HSE06 run on CdZn₅S₄Se₂ in No. 156, +1.12% shear strain between [11-20] and [1-100] finished: calculated band gap = 1.81 eV